Calculated properties

Calculations on the (100) surface plane of cesium sodium copper sulfide (CsNa₂CuS₂) (space group I4/mmm) (t_film = 9.9 Å) with HSE12 yield a valence band maximum below the vacuum level of 4.55 eV. Calculations on the (112̄0) surface plane of barium aluminum tin hydride (BaAlSnH) (space group P3m1) (t_film = 11.4 Å) with DFT (PBEsol) yield a valence band maximum below the vacuum level of 3.86 eV.